Computed values

Formula  Symmetry  Case  Functional  Remark  Formation energy from the elements [eV atom⁻¹]
Ca3Mg2NbO6  C2  -  SevenNet-0 (machine-learned potential)  -  -2.5
BaCaPt  No. 129  -  DFT (PBEsol)  -  -0.6
La2CoIn  No. 63  -  DFT (r2SCAN)  -  -0.3
Sr2YScAu4Zn4  C2/m  -  hybrid DFT (HSE06)  -  -0.6
NbV2Ir5  No. 38  -  revTPSS  doubtful: it includes the strain energy of another functional's geometry  -0.5
Sb2SeTe2  No. 2  2D sheet, layer count 1  MS1  doubtful: it includes the strain energy of another functional's geometry  -0.1
Pt3SeTe5  P31m  -  SG4  doubtful: it includes the strain energy of another functional's geometry  -0.4
Mn2Fe10CoNi  No. 38  -  SOGGA  doubtful: it includes the strain energy of another functional's geometry  0.0
CsVS2  No. 15  -  DFT (LDA)  doubtful: it includes the strain energy of another functional's geometry  -1.2
CaAgGe2  Pnma  -  DFT (LDA)  doubtful: it includes the strain energy of another functional's geometry  -0.4
BaMg2O3  Immm  -  MACE-MPA-0 (machine-learned potential)  -  -2.7
Mg2ZrIr3  No. 65  -  optB88-vdW  doubtful: it includes the strain energy of another functional's geometry  -0.6